Simulation summary

| Compound | Case | Functional | Remark | Result |
|---|---|---|---|---|
| hydrogen-passivated Si(111) surface with one H per outermost Si atom | C atom (in C2H5; bonded to 3 H and C) of reacted C2H4 (turned into C2H5 (with H from the slab, on Si)), areal coverage of 0.87 per square nanometer | HSE06 ΔSCF on r2SCAN+rVV10 geometries | other products may be lower | binding energy E_b of the carbon 1s level with respect to the vacuum level of the surface without adsorbates (calibrated to one measured line) 289.39 eV |
| bare Cu(111) | C atom (bonded to 3 H and N) of intact adsorbed MeNH2, coverage 1.14 per nm² | r2SCAN ΔSCF on r2SCAN+rVV10 geometries | its lab check passed, but had no case like this | C 1s XPS peak position on a Fermi-referenced binding-energy scale calibrated with one measured line 286.00 eV |
| Mo(110) slab with a p(2×1) array of O adatoms in threefold-coordinated hollows (½ monolayer) | C atom (in C6H8Ru; bonded to 2 H and 2 C; one of 2 alike) of reacted (benzene)(1,3-cyclohexadiene)ruthenium (split into C6H8Ru (on Mo and O) and C6H6 (with no bond to the surface)), areal coverage of 0.89 per square nanometer | RPBE ΔSCF on r2SCAN+rVV10 geometries | its lab check passed, but had no case like this; other products may be lower | C 1s XPS peak position on a Fermi-referenced binding-energy scale calibrated with one measured line 284.82 eV |
| α-cristobalite SiO2(101) with 4.9 single silanols per nm² | C atom (in C3H10HfNO2; bonded to 3 H and N) of the adsorbed product of the step O-Hf(NEtMe)2(OH)* + H2O → O-Hf(NEtMe)(OH)2* + HNEtMe (earlier: Hf(NEtMe)4 binds at O-H and loses NEtMe as HNEtMe, then H2O replaces the grafted group's NEtMe with OH, releasing HNEtMe), coverage 0.61 per nm² | PBEsol ΔSCF on r2SCAN+rVV10 geometries | its lab check passed, but had no case like this; the product may have lower forms | binding energy E_b of the carbon 1s level with respect to the vacuum level of the surface without adsorbates (calibrated to one measured line) 291.22 eV |
| gaseous octafluorocyclobutane (C4F8) | C atom (bonded to 2 F and 2 C; one of 4 alike), isolated, in vacuum | RPBE ΔSCF on r2SCAN+rVV10 geometries | - | vacuum-referenced C 1s core-level binding energy calibrated against one experimental peak 296.74 eV; ΔBE(C 1s) vs. gas-phase CH4 (reference C bonded to 4 H) 5.90 eV |
| bare (110) face of RuAl | C atom (bonded to 3 H, and to Al and 2 Ru of the surface) of intact adsorbed CH3, areal coverage of 1.00 per square nanometer | r2SCAN ΔSCF on r2SCAN+rVV10 geometries | its lab check passed, but had no case like this | C 1s XPS peak position on a Fermi-referenced binding-energy scale calibrated with one measured line 284.09 eV |
| bare, unpassivated amorphous InGaZnO4 | C atom (bonded to O, and to O and Ga of the surface) of intact adsorbed CO, areal coverage of 0.86 per square nanometer | HSE06 ΔSCF on r2SCAN+rVV10 geometries | its lab check passed, but had no case like this; one small patch, and a learned potential made the glass; a bond of the surface opens | binding energy E_b of the carbon 1s level with respect to the vacuum level of the surface without adsorbates (calibrated to one measured line) 293.06 eV |
| pristine NiSi(010) in the Pnma setting with b as the smallest lattice parameter | C atom (bonded to 2 C and O, and to Ni of the surface) of intact adsorbed hexafluoroacetylacetone (enol), areal coverage of 0.89 per square nanometer | r2SCAN ΔSCF on r2SCAN+rVV10 geometries | its lab check passed, but had no case like this; the thin slab distorts; the surface is metastable, as it has a lower form | C 1s XPS peak position on a Fermi-referenced binding-energy scale calibrated with one measured line 286.20 eV |
| bare (100) face of TiN | C atom (in C9H17HfN2; bonded to H, 2 C and Hf; one of 5 alike) of the adsorbed product of the step HfCp(NMe2)3 → Hf(C5H5)(NMe2)2* + NMe2*, areal coverage of 0.86 per square nanometer | PBEsol ΔSCF on r2SCAN+rVV10 geometries | its lab check passed, but had no case like this; the program warned about the relaxation's electronic state; the product may have lower forms | C 1s XPS peak position on a Fermi-referenced binding-energy scale calibrated with one measured line 285.37 eV |
| β-Si3N4 (0001) facet functionalized with NH2 at 6.0/nm² and NH at 6.0/nm² | C atom (in C5H13O2Si; bonded to 3 H and C) of the adsorbed product of the step N-H* + Si(nPr)(OMe)3 → N-Si(nPr)(OMe)2* + MeOH, areal coverage of 0.67 per square nanometer | HSE06 ΔSCF on r2SCAN+rVV10 geometries | its lab check passed, but had no case like this; the product may have lower forms | binding energy E_b of the carbon 1s level with respect to the vacuum level of the surface without adsorbates (calibrated to one measured line) 289.41 eV |
| (111)-oriented bixbyite In2O3 with a bare surface | C atom (in C2H5S; bonded to 2 H, C and S) of reacted EtSH (split into C2H5S (on In) and H (on O)), areal coverage of 0.56 per square nanometer | HSE06 ΔSCF on r2SCAN+rVV10 geometries | its lab check passed, but had no case like this; other products may be lower | binding energy E_b of the carbon 1s level with respect to the vacuum level of the surface without adsorbates (calibrated to one measured line) 290.52 eV |
| HfO2(-111) (monoclinic, hydroxylated, 2.3 terminal OH nm⁻² + 2.3 bridging OH nm⁻²) | C atom (bonded to H, 2 C and Mg; one of 5 alike) of intact adsorbed MgCp2, areal coverage of 0.76 per square nanometer | HSE06 ΔSCF on r2SCAN+rVV10 geometries | its lab check passed, but had no case like this; partly dissociated, with a bond stretched by over 18% | binding energy E_b of the carbon 1s level with respect to the vacuum level of the surface without adsorbates (calibrated to one measured line) 288.56 eV |
| bare Ir(111) surface | C atom (in C9H15Pt; bonded to 3 H and Pt; C-Pt 2.05 Å) of the adsorbed product of the step Pt(MeCp)Me3 → C9H15Pt* + H* (Pt(MeCp)Me3 dissociates at a C-H bond of the ring's methyl), areal coverage of 0.98 per square nanometer | PBEsol ΔSCF on r2SCAN+rVV10 geometries | its lab check passed, but had no case like this; the product may have lower forms; a charge-transfer final state, so the main line may lie higher | C 1s XPS peak position on a Fermi-referenced binding-energy scale calibrated with one measured line 284.11 eV |
| (2×2)-O/Ru(0001) (0.25 ML, hcp hollow) | C atom (bonded to 2 H and C, and to Ru of the surface; one of 2 alike) of intact adsorbed C2H4, areal coverage of 0.99 per square nanometer | PBEsol ΔSCF on r2SCAN+rVV10 geometries | - | C 1s XPS peak position on a Fermi-referenced binding-energy scale calibrated with one measured line 283.59 eV |
| clean (0001) face of Al2O3 in the alpha phase | C atom (in C2F3O2; bonded to 2 O and C) of reacted CF3COOH (split into C2F3O2 (on Al) and H (on O)), areal coverage of 0.73 per square nanometer | r2SCAN ΔSCF on r2SCAN+rVV10 geometries | its lab check passed, but had no case like this; other products may be lower; less sure, as electrons probably drifted into a level that the hole pulls down | binding energy E_b of the carbon 1s level with respect to the vacuum level of the surface without adsorbates (calibrated to one measured line) 294.29 eV |
| bare (10-10) face of AlN | C atom (bonded to 3 H and Si; one of 3 alike) of intact adsorbed SiMe3(NMe2), areal coverage of 1.08 per square nanometer | PBEsol ΔSCF on r2SCAN+rVV10 geometries | its lab check passed, but had no case like this; at best metastable, as a reacted form is lower | binding energy E_b of the carbon 1s level with respect to the vacuum level of the surface without adsorbates (calibrated to one measured line) 289.16 eV |
| pristine CoSi2(111) terminated by a complete Si–Co–Si triple layer | C atom (bonded to 3 H and N; one of 8 alike) of intact adsorbed Zr(NMe2)4, areal coverage of 0.91 per square nanometer | PBEsol ΔSCF on r2SCAN+rVV10 geometries | its lab check passed, but had no case like this | C 1s XPS peak position on a Fermi-referenced binding-energy scale calibrated with one measured line 285.41 eV |
| clean rutile TiO2(110) surface | C atom (in C2H6N; bonded to 3 H and N; one of 2 alike) of the adsorbed product of the step SiMe3(NMe2) → SiMe3* + NMe2*, areal coverage of 0.87 per square nanometer | PBEsol ΔSCF on r2SCAN+rVV10 geometries | its lab check passed, but had no case like this; the product may have lower forms | binding energy E_b of the carbon 1s level with respect to the vacuum level of the surface without adsorbates (calibrated to one measured line) 291.01 eV |
| bare Co(0001) | C atom (in C5MoO5; bonded to O and Mo; one of 2 alike) of reacted Mo(CO)6 (split into C5MoO5 (on Co) and CO (on Co)), coverage 1.19 per nm² | r2SCAN ΔSCF on r2SCAN+rVV10 geometries | its lab check passed, but had no case like this; other products may be lower | C 1s XPS peak position on a Fermi-referenced binding-energy scale calibrated with one measured line 285.86 eV |